Calculated properties

According to rev-vdW-DF2, one Zn atom adsorbed on θ-TaN(0001) with NH occupying every site of the next N layer (remark: an idealized termination) has a shortest interatomic distance to H at the top of the lowest hopping barrier of 2.74 Å, a zTS − z_top(clean) for the lowest-barrier hop of 2.29 Å, a Bader charge at the transition state for the most favourable hop of 0.02 e and an abs(μ_spin) on the adatom (Hirshfeld, easiest-hop saddle) of 0.00 μ_B.